GFN1-xTB (tight binding) run on Al4 As1 Ga4 P7 (No. 156), -1% uniaxial strain along [0001] finished: energy relative to the unstrained cell = 0.891 meV/atom, uniaxial stress, positive in tension = -1.268 GPa
DFT (PBEsol) run on lithium orthotantalate (Li3TaO4) (No. 31), -0.5% uniaxial strain along [001] (remark: doubtful) finished: hole mass (harmonic mean over directions) = 3.327 m_e